Compound; Case; Method; Remark; Mean internuclear distance r of the bonds taking part in the stretch [Å]; Axial component of the bond's Cartesian interatomic force constant [eV/Å²]
OH-terminated α-cristobalite SiO2(101) with 4.9 single Si-OH groups per nm²; "band of the Si-O stretch of OH bonded to Si (the lower in wavenumber of 2 such; one mode per cell) at the reacting site after the step O-SiMe3* + ZnEt2 → O-ZnEt* + SiMe3Et (earlier: SiMe3(NMe2) binds at O-H and loses NMe2 as HNMe2), cell area 1.6 nm²"; r2SCAN+rVV10; the product may have lower forms; 1.639; 24.5